DFT results

[LDA] Cu2BiGaO4 in P-3m1, #164: formation energy = -1.17 eV per atom
[PBEsol] AgCu2Al3 in P4/mmm, #123: formation energy = -0.12 eV per atom